Calculated properties

| crystal | case | method | remark | isotropic component of the ¹⁷⁷Hf hyperfine tensor [MHz] | ¹⁷⁷Hf dipolar HFC A_dip (A∥ = A_iso + 2A_dip) [MHz] |
|---|---|---|---|---|---|
| m-HfO2 | pair made of a W-on-Hf substitution and a Ba-on-Hf substitution (W(Hf)–Ba(Hf)), charge -1, spin 1/2, about C1 symmetry, nucleus: Hf with 7 O at 2.06 to 2.19 Å, 3.24 Å from the atom with the most spin | HSE | hardly checked against measurements for such a metal; the isotropic part lacks core polarization | 35.7 | 1.30 |